formula	symmetry	case	theory	remark	result
Bi10Mo3O24	C2	N on O's site, site 4c at 0.18 0.14 0.84, in the growth that favours it most	r2SCAN with HSE06 band edges	further charges may be stable	charge-state +3 formation energy (E_F at the VB maximum) 0.68 eV; charge-state +2 formation energy (E_F at the VB maximum) 0.95 eV; charge-state +1 formation energy (E_F at the VB maximum) 2.13 eV; charge-state 0 formation energy (E_F at the VB maximum) 3.43 eV; charge-state -1 formation energy (E_F at the VB maximum) 4.29 eV
cobalt antimony sulfide	Pbca	point defect O_S, in the growth that favours it most	r2SCAN with HSE06 band edges	-	charge-state 0 formation energy (E_F at the VB maximum) 1.79 eV
Sr6Sc2Al4O15	C2	point defect H_i, in the growth that favours it most	r2SCAN with HSE06 band edges	-	charge-state +1 formation energy (E_F at the VB maximum) -2.08 eV; charge-state -1 formation energy (E_F at the VB maximum) 5.00 eV
monoclinic silicon arsenide	-	point defect V_As, site 4i at 0.35 0 0.95, in the growth that favours it most	r2SCAN+rVV10 with HSE06 band edges	further charges may be stable	charge-state +1 formation energy (E_F at the VB maximum) 2.43 eV; charge-state 0 formation energy (E_F at the VB maximum) 2.54 eV; charge-state -1 formation energy (E_F at the VB maximum) 3.07 eV; charge-state -2 formation energy (E_F at the VB maximum) 4.56 eV
Ag2CdGeTeSe3	Cm	point defect Li_Cd, in the growth that favours it most	r2SCAN+rVV10 with HSE06 band edges	-	charge-state 0 formation energy (E_F at the VB maximum) 0.61 eV; charge-state -1 formation energy (E_F at the VB maximum) 0.64 eV
NaErS2	R-3m	point defect Na_Er, in the growth that favours it most	r2SCAN with HSE06 band edges	-	charge-state 0 formation energy (E_F at the VB maximum) 2.06 eV; charge-state -1 formation energy (E_F at the VB maximum) 2.39 eV; charge-state -2 formation energy (E_F at the VB maximum) 3.24 eV
Ag2B2SeS3	C2	point defect V_B, in the growth that favours it most	r2SCAN with HSE06 band edges	-	charge-state +1 formation energy (E_F at the VB maximum) 0.78 eV; charge-state -1 formation energy (E_F at the VB maximum) 1.94 eV; charge-state -3 formation energy (E_F at the VB maximum) 4.19 eV
SrSnS3	Pnma	point defect V_Sr, in the growth that favours it most	r2SCAN with HSE06 band edges	further charges may be stable	charge-state +4 formation energy (E_F at the VB maximum) -0.05 eV; charge-state +2 formation energy (E_F at the VB maximum) 0.48 eV; charge-state 0 formation energy (E_F at the VB maximum) 1.50 eV; charge-state -2 formation energy (E_F at the VB maximum) 3.31 eV